Calculated properties

| Compound | Space group | Case | Theory | Volume [Å³/atom] |
|---|---|---|---|---|
| rhombohedral InGa6P5As2 | R3m | uniaxial strain ∥ [11-20]: -2.25% | hybrid DFT (HSE06) | 22 |
| ScInSnAl | P-1 | - | DFT (PBEsol) | 21 |
| Ta4Al2CN | P-3m1 | - | DFT (r2SCAN) | 14 |
| trigonal PtCu2Al2 | P3m1 | - | DFT (r2SCAN) | 15 |
| tetragonal Li4OBr2 | I4/mmm | - | DFT (r2SCAN) | 15 |
| trigonal PbGe3C2 | P3m1 | 5 GPa | DFT (PBEsol) | 17 |
| CaCoAlSi2 | I-4m2 | - | LAK | 16 |
| orthorhombic SrMgAgSn2 | F222 | - | PET-MAD-S 1.6 (machine-learned potential) | 27 |